DFT results

compound	symmetry	method	result
Ba3MgO4	P-6m2	r²SCAN	net magnetization 0.00 μB/atom
VOF	P2/m	r²SCAN+U	formation enthalpy -2.78 eV/atom